With r2SCAN meta-GGA, we obtain for an In atom (neighbours O at 2.06, 2.07, 2.17 and 2.21 Å; nearest metal In at 2.93 Å; 1.86 Å from the defect) with the most spin in its sphere at an O vacancy (charge +1; the missing O was bonded to 2 In and 1 Zn; nearest metals In at 1.9 Å, In at 1.9 Å, Zn at 2.9 Å, Zn at 3.4 Å and Ga at 3.6 Å) in amorphous InGaZnO4 (remark: not checked against measurements; a learned potential made the glass; this method's Ga and In couplings were 30 to 70% too small in two measured radicals; the isotropic part lacks core polarization; this form is never the stable one in HSE06) an A_iso(¹¹⁵In) of 2223 MHz, a smallest-magnitude eigenvalue of the In-115 hyperfine matrix of 2136 MHz, a principal value of A(¹¹⁵In) with the second-largest magnitude of 2143 MHz and a strongest principal hyperfine coupling to the indium-115 nucleus of 2390 MHz.